[DFT-PBEsol] Ba6MgZnSe8 (R32): incompressibility = 38 GPa